When an In atom (bonded to 6 O at 2.06 to 2.49 Å) in amorphous InGaZnO4 of low density (5.24 g/cm³) (defect-free, quenched sample 4) is calculated with HSE06 on r2SCAN geometries (remark: such values missed their lab check, which had only other elements; a learned potential made the glass), the ¹¹⁵In NQCC (C_Q) is 232 MHz.
When an In atom (bonded to 5 O at 2.07 to 2.13 Å) in amorphous In-Ga mixed oxide with a molar In-to-Ga ratio of 3:1 (defect-free, melt-quenched sample 1) is calculated with r²SCAN (remark: such values missed their lab check, which had only other elements; a learned potential made the glass), the ¹¹⁵In NQCC (C_Q) is -73 MHz and the quadrupole asymmetry parameter η is 0.80.
When an In atom (bonded to 6 O; 2.71 Å from the defect) at interstitial H (charge -1; as a hydroxyl; nearest metals Ga at 2.3 Å, In at 2.5 Å, In at 2.7 Å, In at 2.7 Å and In at 2.9 Å) in amorphous In-Ga mixed oxide with a molar In-to-Ga ratio of 1:1 is calculated with HSE06 on r2SCAN geometries (remark: such values missed their lab check, which had only other elements; a learned potential made the glass; metals trap two of the electrons, and in HSE06 such forms are almost never as stable as charge +1), the ¹¹⁵In NQCC (C_Q) is -247 MHz.
When an In atom (bonded to 6 O; 3.60 Å from the defect) at an O vacancy (charge +2; the missing O was bonded to 3 In; nearest metals In at 2.0 Å, In at 2.3 Å, In at 2.7 Å, In at 3.2 Å and In at 3.3 Å) in amorphous In-Zn mixed oxide with a molar In-to-Zn ratio of 5:1 is calculated with HSE06 on r2SCAN geometries (remark: such values missed their lab check, which had only other elements; a learned potential made the glass), the ¹¹⁵In NQCC (C_Q) is 214 MHz.
When an In atom (bonded to 5 O at 2.08 to 2.29 Å) in a-In–Ga–Zn–O with cation ratio In:Ga:Zn = 2:1:1 (defect-free, melt-quenched sample 5) is calculated with HSE06 on r2SCAN geometries (remark: such values missed their lab check, which had only other elements; a learned potential made the glass), the ¹¹⁵In NQCC (C_Q) is 123 MHz.
We ran HSE06 on r2SCAN geometries on an In atom (bonded to 5 O; to 6 O without the defect; 3.89 Å from the defect) at an O vacancy holding two H (charge 0; as two H on metals; the missing O was bonded to 3 In and 1 Zn; nearest metals In at 2.1 Å, In at 2.2 Å, Zn at 2.3 Å, In at 3.1 Å and In at 3.2 Å) in a-In–Ga–Zn–O with cation ratio In:Ga:Zn = 10:1:1 (remark: such values missed their lab check, which had only other elements; a learned potential made the glass) and found that its ¹¹⁵In NQCC (C_Q) is -327 MHz.
When an In atom (bonded to 5 O and 1 H; to 5 O without the defect; 2.11 Å from the defect) at an O vacancy holding one H (charge -1; as H on metal; the missing O was bonded to 3 In and 1 Ga; nearest metals Ga at 1.6 Å, In at 2.2 Å, In at 2.4 Å, In at 2.5 Å and Ga at 3.4 Å) in a-In–Ga–Zn–O with cation ratio In:Ga:Zn = 2:1:2 is calculated with LAK on r2SCAN geometries (remark: such values missed their lab check, which had only other elements; a learned potential made the glass; it may ionize in a larger cell; metals trap two of the electrons, and in HSE06 such forms are almost never as stable as charge +1; includes a lasting rearrangement of the glass), the ¹¹⁵In NQCC (C_Q) is -232 MHz.
When an In atom (bonded to 6 O; 3.47 Å from the defect) at an O vacancy (charge 0; the missing O was bonded to 1 In, 1 Ga and 1 Zn; nearest metals Ga at 1.4 Å, In at 1.8 Å, Zn at 2.5 Å, In at 3.5 Å and In at 3.5 Å) in a-In–Ga–Zn–O with cation ratio In:Ga:Zn = 1:1:4 is calculated with HSE06 on r2SCAN geometries (remark: such values missed their lab check, which had only other elements; a learned potential made the glass), the ¹¹⁵In NQCC (C_Q) is 116 MHz.
When an In atom (bonded to 5 O; to 6 O without the defect; 2.48 Å from the defect) at an O vacancy holding two H (charge 0; as two H on metals; the missing O was bonded to 3 In and 1 Zn; nearest metals In at 2.0 Å, In at 2.5 Å, Zn at 2.5 Å, In at 2.7 Å and In at 2.8 Å) in a-In–Ga–Zn–O with cation ratio In:Ga:Zn = 5:1:3 is calculated with r²SCAN (remark: such values missed their lab check, which had only other elements; a learned potential made the glass; includes a lasting rearrangement of the glass), the ¹¹⁵In NQCC (C_Q) is -108 MHz and the quadrupole asymmetry parameter η is 0.63.
We ran r²SCAN on an In atom (with a share of the trapped electrons; neighbours O at 2.13, 2.14, 2.17 and 2.52 Å; nearest metal Ga at 2.73 Å; 2.66 Å from the defect) at interstitial H (charge -1; as a hydroxyl; nearest metals Ga at 2.4 Å, Zn at 2.6 Å, In at 2.7 Å, In at 2.7 Å and Zn at 3.0 Å) in amorphous In-Ga-Zn oxide (In:Ga:Zn = 1:3:6) (remark: such values missed their lab check, which had only other elements; a learned potential made the glass; metals trap two of the electrons, and in HSE06 such forms are almost never as stable as charge +1) and found that its ¹¹⁵In NQCC (C_Q) is 329 MHz and its quadrupole asymmetry parameter η is 0.38.
We ran r2SCAN with semicore states on an In atom (bonded to 6 O at 2.15 to 2.26 Å) in amorphous In-Zn mixed oxide with a molar In-to-Zn ratio of 1:3 (defect-free, melt-quenched sample 3) (remark: such values missed their lab check, which had only other elements; a learned potential made the glass) and found that its ¹¹⁵In NQCC (C_Q) is 132 MHz.
We ran HSE06 on r2SCAN geometries on an In atom (bonded to 5 O and 1 H; to 6 O without the defect; 2.00 Å from the defect) at an O vacancy holding one H (charge -1; as H on metal; the missing O was bonded to 3 In; nearest metals In at 1.5 Å, In at 2.2 Å, Ga at 2.5 Å, In at 2.7 Å and In at 3.5 Å) in a-In–Ga–Zn–O with cation ratio In:Ga:Zn = 3:1:2 (remark: such values missed their lab check, which had only other elements; a learned potential made the glass; it may ionize in a larger cell; metals trap two of the electrons, and in HSE06 such forms are almost never as stable as charge +1; includes a lasting rearrangement of the glass) and found that its ¹¹⁵In NQCC (C_Q) is 155 MHz.
When an In atom (bonded to 6 O at 2.12 to 2.24 Å) in a-In–Ga–Zn–O with cation ratio In:Ga:Zn = 1:1:2 (defect-free, melt-quenched sample 5) is calculated with r2SCAN with semicore states (remark: such values missed their lab check, which had only other elements; a learned potential made the glass), the ¹¹⁵In NQCC (C_Q) is 154 MHz.
When an In atom (bonded to 5 O; 3.69 Å from the defect) at interstitial H (charge -1; as H on metal; nearest metals Ga at 1.6 Å, In at 2.5 Å, In at 2.7 Å, Ga at 3.2 Å and Ga at 3.3 Å) in a-In–Ga–Zn–O with cation ratio In:Ga:Zn = 3:2:1 is calculated with LAK on r2SCAN geometries (remark: such values missed their lab check, which had only other elements; a learned potential made the glass; usually not the lowest form at this charge; includes a lasting rearrangement of the glass), the ¹¹⁵In NQCC (C_Q) is 77 MHz.
When an In atom (bonded to 5 O; 3.98 Å from the defect) at an O vacancy holding one H (charge -1; as H on metal; the missing O was bonded to 2 In and 1 Zn; nearest metals Ga at 1.1 Å, Zn at 1.8 Å, Zn at 2.0 Å, In at 3.3 Å and Zn at 3.4 Å) in a-In–Ga–Zn–O with cation ratio In:Ga:Zn = 3:1:1 is calculated with HSE06 on r2SCAN geometries (remark: such values missed their lab check, which had only other elements; a learned potential made the glass; it may ionize in a larger cell; metals trap two of the electrons, and in HSE06 such forms are almost never as stable as charge +1; the sign means little, as η is near 1), the ¹¹⁵In NQCC (C_Q) is -230 MHz.
When an In atom (neighbours O at 2.00, 2.11, 2.20 and 2.23 Å; H at 1.84 Å; nearest metal Zn at 3.17 Å; 1.84 Å from the defect) at an O vacancy holding two H (charge +2; as one H on metal and a hydroxyl; the missing O was bonded to 4 In; nearest metals In at 1.9 Å, In at 2.2 Å, In at 2.3 Å, In at 2.3 Å and Zn at 3.5 Å) in amorphous In-Zn mixed oxide with a molar In-to-Zn ratio of 1:1 is calculated with HSE06 on r2SCAN geometries (remark: such values missed their lab check, which had only other elements; a learned potential made the glass), the ¹¹⁵In NQCC (C_Q) is -204 MHz and the quadrupole asymmetry parameter η is 0.32.